Calculated properties

InGa₆AsSb₆ (space group P1), neutral arsenic interstitial, 42 atoms per supercell | hybrid DFT (HSE06) | calculated max. energy gap near E_F 0.348 eV | calculated energy separation between the highest filled and lowest empty states 0.000 eV
Sb₃Te₂Se₂ (space group C2/m), sulfur dopant on a tellurium site, doped with 8.33% sulfur | DFT-LDA | electronic DOS in a window of about ±0.4 eV centered on the Fermi energy 0.370 states/eV per atom
BaAg₆In₆ (space group C2/m), neutral barium on the indium site (site 3 of 3), 26 atoms per supercell | DFT (PBEsol) | electronic DOS in a window of about ±0.4 eV centered on the Fermi energy 0.355 states/eV per atom
Hf₆Zr₂CN₇ (space group Pmmm), neutral zirconium vacancy defect (next to 2 C and 4 N), 32 atoms per supercell, pure elements as reference | DFT (PBEsol) | energy of formation 4.21 eV
FePt₅ (space group P-62m), (10-10) surface plane, t_film = 8.2 Å | DFT (PBEsol) | surface formation energy 2.38 J/m^2
Pd₆InSn (space group P-6m2) | OFR2 (remark: doubtful: it includes the strain energy of another functional's geometry) | formation energy -0.46 eV/atom
Pt4Pd3Al (space group C2/m), Zn substituting for Al, 1 in 4 | optB88-vdW (remark: doubtful: it includes the strain energy of another functional's geometry) | substitutional energy 1.44 eV
CuAgB2Se4 (space group I-4) | DFT (PBEsol) | formation energy -0.08 eV/atom
Fe₃Ir (space group P4/mmm), nickel dopant on an iridium site, 1-in-8 replacement | DFT (r2SCAN) | cell length a 4.160 angstrom | lattice constant c 2.916 angstrom | average distance from the impurity site to the 8 nearest atoms 2.509 angstrom | volume change per atom -0.926 %
Ag₂CuAl₂ (space group Imm2) | r2SCAN+SOC | electronic DOS in a window of about ±0.4 eV centered on the Fermi energy 0.293 states/eV per atom
chalcopyrite CdGeAs₂, lead dopant on a cadmium site, 1-in-8 replacement | DFT (PBEsol) | substitutional energy 1.23 eV
Rb₂AgCl₇ (space group C2/m), (010) surface plane, t_film = 10.3 Å | DFT (r2SCAN) | EA 6.33 eV
In₂AlNAs₂ (space group P3m1), (11-20) surface plane, t_film = 3.9 Å | DFT (PBEsol) | surface formation energy 0.45 J/m^2
MgBeSi₂P₄ (space group I-4), gallium dopant on a silicon site (site 1 of 2), 1-in-10 replacement | PBEsol+D3 (remark: doubtful: the cells may be in different spin or electronic states, so their differences needn't come from the stated change) | calculated max. energy gap near E_F 1.158 eV
W5Mo3 (space group Pmm2), neutral Mo vacancy (next to 2 Mo and 6 W), 32-atom cell | DFT (PBEsol) | electronic DOS in a window of about ±0.4 eV centered on the Fermi energy 0.544 states/eV per atom
SrAl₂ (space group P6/mmm) | DFT (r2SCAN) | calculated energy band gap 0.00 eV